{"formula": "non-crystalline Ga-Zn oxide of metal composition Ga:Zn = 1:2", "case": "Zn atom (bonded to 4 O; 3.74 Å from the defect) at an O vacancy (charge 0; the missing O was bonded to 1 Ga and 2 Zn; nearest metals Ga at 1.5 Å, Zn at 1.5 Å, Zn at 2.1 Å, Ga at 3.2 Å and Zn at 3.4 Å)", "xc": "DFT-r2SCAN", "remark": "such values missed their lab check; a learned potential made the glass", "C_Q (e²qQ/h) of ⁶⁷Zn [MHz]": 28.9, "quadrupolar asymmetry parameter η_Q": 0.36}
{"formula": "non-crystalline In-Zn oxide of metal composition In:Zn = 1:5", "case": "Zn atom (bonded to 3 O and 1 H; to 4 O without the defect; 1.79 Å from the defect) at an O vacancy holding one H (charge +1; as H on metal; the missing O was bonded to 4 Zn; nearest metals Zn at 1.9 Å, Zn at 1.9 Å, Zn at 2.1 Å, Zn at 2.6 Å and Zn at 3.2 Å)", "xc": "LAK on r²SCAN geometries", "remark": "such values missed their lab check; a learned potential made the glass", "C_Q (e²qQ/h) of ⁶⁷Zn [MHz]": -23.2}
{"formula": "non-crystalline Ga-Zn oxide of metal composition Ga:Zn = 1:1", "case": "Zn atom (bonded to 5 O; to 6 O without the defect; 3.69 Å from the defect) at an O vacancy holding two H (charge +2; as one H on metal and a hydroxyl; the missing O was bonded to 2 Ga and 1 Zn; nearest metals Ga at 1.7 Å, Ga at 1.9 Å, Zn at 2.3 Å, Zn at 2.7 Å and Ga at 3.4 Å)", "xc": "HSE06 on r²SCAN geometries", "remark": "such values missed their lab check; a learned potential made the glass", "C_Q (e²qQ/h) of ⁶⁷Zn [MHz]": 17.6}
{"formula": "non-crystalline In-Zn oxide of metal composition In:Zn = 1:2", "case": "Zn atom (bonded to 4 O at 1.88 to 2.07 Å), pristine structure from quench run 4", "xc": "DFT-r2SCAN", "remark": "such values missed their lab check; a learned potential made the glass", "C_Q (e²qQ/h) of ⁶⁷Zn [MHz]": 30.5, "quadrupolar asymmetry parameter η_Q": 0.70}
{"formula": "non-crystalline Ga-Zn oxide of metal composition Ga:Zn = 1:5", "case": "Zn atom (bonded to 4 O; 2.61 Å from the defect) at interstitial H (charge +1; as a hydroxyl; nearest metals Ga at 2.5 Å, Zn at 2.6 Å, Zn at 2.9 Å, Zn at 2.9 Å and Zn at 3.0 Å)", "xc": "HSE06 on r²SCAN geometries", "remark": "such values missed their lab check; a learned potential made the glass", "C_Q (e²qQ/h) of ⁶⁷Zn [MHz]": 26.5}
{"formula": "non-crystalline In-Zn oxide of metal composition In:Zn = 1:3", "case": "Zn atom (neighbours O at 1.93, 1.99 and 1.99 Å; H at 1.66 Å; nearest metal Zn at 2.82 Å; 1.66 Å from the defect) at an O vacancy holding one H (charge -1; as H on metal; the missing O was bonded to 1 In and 3 Zn; nearest metals In at 1.5 Å, Zn at 1.8 Å, Zn at 1.9 Å, Zn at 2.2 Å and In at 3.3 Å)", "xc": "DFT-r2SCAN", "remark": "such values missed their lab check; a learned potential made the glass; it may ionize in a larger cell; metals trap two of the electrons, and in HSE06 such forms are almost never as stable as charge +1; the sign means little, as η is near 1", "C_Q (e²qQ/h) of ⁶⁷Zn [MHz]": -18.9, "quadrupolar asymmetry parameter η_Q": 0.93}
{"formula": "amorphous indium gallium zinc oxide with an atomic ratio of In:Ga:Zn = 1:3:6", "case": "Zn atom (with a share of the trapped electrons; neighbours O at 1.95, 2.06 and 2.10 Å; nearest metal Zn at 2.42 Å; 2.85 Å from the defect) at interstitial H (charge -1; as a hydroxyl; nearest metals Zn at 2.6 Å, Zn at 2.7 Å, Zn at 2.9 Å, Ga at 3.0 Å and In at 3.2 Å)", "xc": "LAK on r²SCAN geometries", "remark": "such values missed their lab check; a learned potential made the glass; it may ionize in a larger cell; metals trap two of the electrons, and in HSE06 such forms are almost never as stable as charge +1", "C_Q (e²qQ/h) of ⁶⁷Zn [MHz]": -20.9, "quadrupolar asymmetry parameter η_Q": 0.71}